## bare monoclinic-phase HfO₂ (001) substrate, surface Hf atom (bonded to 5 O, and to F of the adsorbate; 0.9 Å below the adsorbate-free surface's top heavy atom) beside intact adsorbed NF3, coverage 0.95 × 10¹⁴ cm⁻²
HSE06 ΔSCF on r2SCAN+rVV10 geometries results
remark: its lab check passed, but had no case like this; the surface is metastable, as it has a lower form; at best metastable, as a reacted form is lower; less sure for a transition metal in a compound
Hf 4f7/2 CLS relative to the substrate component: 0.14 eV